Computed values

compound & symmetry & method & electron mean free path λ (300 K) [nm] \\
\hline
Ni$_2$BeZn & #123 & phonons alone in PBEsol, at 300 K & 23.1 \\